Rb$_2$CaH$_4$ [#139], -3% equibiaxial strain in (110) by DFT-PBEsol => harmonic average of the effective mass of holes over crystal directions 1.246 mₑ, elastic strain energy 5.536 meV atom⁻¹, mean in-plane normal stress in the tension-positive convention -1.428 GPa
CdZn$_5$S$_6$ [#156] by PBEsol+D3 => harmonic average of the effective mass of holes over crystal directions 0.561 mₑ
Ta$_3$SbO$_{10}$ [#25] by DFT-PBEsol => harmonic average of the effective mass of holes over crystal directions 2.064 mₑ
SnSSe [#8], +1% equibiaxial strain in (001) by r2SCAN+D3(BJ) => harmonic average of the effective mass of holes over crystal directions 0.462 mₑ, elastic strain energy 1.058 meV atom⁻¹, mean in-plane normal stress in the tension-positive convention 0.711 GPa